When PN5S3F2 in R3m is calculated with DD-RSH-CAM, the calculated excess of the least direct gap over the band gap by DD-RSH-CAM is 0.21 eV.

When Er2CuAl in P4/mmm is calculated with r²SCAN, the density is 8.32 g/cm³, the energy above competing phases is 31 meV/atom and the states at Fermi level is 0.61 per eV per atom.